Computed values

InBr (Cmcm), -3% biaxial strain in the (010) plane by PBEsol -> lowest Γ-point phonon frequency excluding acoustic modes (imaginary reported as negative) 26.05 cm^-1